DFT results

Compound & Symmetry & Method & Energy barrier for interlayer sliding [meV/Å^2] & Barrier height for layer gliding (at the higher-barrier gap where there are two) [meV/Å^2] \\
\hline
trigonal NaSn₂P₂ & P3̄m1 & r2SCAN+rVV10 & 20.42 & 20.42 \\
orthorhombic ScOBr & Pmmn & r2SCAN+rVV10 & 3.96 & 3.96 \\
β-InSe & - & vdW-DF3-opt2 & 2.08 & 2.08 \\
BNH2 & R3m & r2SCAN+rVV10 & 1.78 & 1.78 \\
rhombohedral InGeBr₃ & R3̄ & optB86b-vdW & 13.88 & 13.88 \\